Calculations on a (0 0 1) slab of PbTi3O7 (P2_1/m) (terminated by O over O and Ti) with r2SCAN meta-GGA yield an outward displacement of the outermost O atoms relative to the slab centre of -0.23 angstrom.
With r2SCAN+U, we obtain for a (1 1 0) slab of Na2UO2(BO3) (Cmcm) (terminated by O over U) an outward displacement of the outermost O atoms relative to the slab centre of -0.35 angstrom.
With r2SCAN meta-GGA, we obtain for a (1 0 0) slab of ScRh2Al (Fm-3m) (terminated by a half layer of Rh over ScAl) an outward displacement of the outermost Rh atoms relative to the slab centre of -0.26 angstrom.
With r2SCAN meta-GGA, we obtain for a (0 0 1) slab of CaFe2O4-type strontium yttrate (terminated by O over O and Sr) an outward displacement of the outermost O atoms relative to the slab centre of -0.21 angstrom.
With r2SCAN meta-GGA, we obtain for a (1 0 0) slab of gamma-CuTi-type ZrAg (terminated by a half layer of ZrAg over ZrAg) an outward displacement of the outermost Zr atoms relative to the slab centre of -0.22 angstrom and an outward displacement of the outermost Ag atoms relative to the slab centre of -0.09 angstrom.
With r2SCAN meta-GGA, we obtain for a (0 1 0) slab of YMg2Co (P-1) (terminated by Mg over MgCo) an outward displacement of the outermost Mg atoms relative to the slab centre of -0.25 angstrom.
With r2SCAN+rVV10, we obtain for a (1 0 0) slab of Tl6SCl4 (P4/mnc) (terminated by a half layer of Tl2S over Tl) an outward displacement of the outermost Tl atoms relative to the slab centre of -0.04 angstrom and an outward displacement of the outermost S atoms relative to the slab centre of -0.06 angstrom.
Calculations on a (1 0 0) slab of Ca4GeSe5 (I4) (terminated by a half layer of GeSe over CaSe) with r2SCAN+rVV10 yield an outward displacement of the outermost Ge atoms relative to the slab centre of -0.23 angstrom and an outward displacement of the outermost Se atoms relative to the slab centre of 0.01 angstrom.
With r2SCAN+U, we obtain for the (21-30) surface of 2H-BaMnO3 (P63/mmc) (ending in O over O, Ba and O) an outward displacement of the outermost O atoms relative to the slab centre of -0.14 angstrom.
With r2SCAN meta-GGA, we obtain for a (0 0 1) slab of GdAl (Cmcm) (terminated by a half layer of Al over Gd2Al) an outward displacement of the outermost Al atoms relative to the slab centre of -0.24 angstrom.
With r2SCAN meta-GGA, we obtain for a (1 0 0) slab of LaMg4Pd (Pmma) (terminated by a half layer of Mg over Mg and LaMgPd) an outward displacement of the outermost Mg atoms relative to the slab centre of -0.12 angstrom.
With r2SCAN meta-GGA, we obtain for the (101) surface of LaNi2B2C (I4/mmm) (ending in half a plane of La over Ni) an outward displacement of the outermost La atoms relative to the slab centre of -0.15 angstrom.
Calculations on the (10-11) surface of AgScSe2 (P-3m1) (ending in half a plane of Ag over Se) with r2SCAN meta-GGA yield an outward displacement of the outermost Ag atoms relative to the slab centre of -1.44 angstrom.
Calculations on a (10-14) slab of NdAuSb (P6_3/mmc) (terminated by Au over Sb) with r2SCAN meta-GGA yield an outward displacement of the outermost Au atoms relative to the slab centre of -0.61 angstrom.
With r2SCAN meta-GGA, we obtain for a (2 0 -1) slab of Sc2Mn3Ru (C2/m) (terminated by a half layer of Mn over Sc) an outward displacement of the outermost Mn atoms relative to the slab centre of 0.06 angstrom.
With r2SCAN meta-GGA, we obtain for the (111) surface of NdRh3C (Pm-3m) (ending in half a plane of C over NdRh3) an outward displacement of the outermost C atoms relative to the slab centre of -0.42 angstrom.